Ti2VWSi8 (space group C222) / PET-MAD-S 1.6 (machine-learned potential) / bulk modulus 160 GPa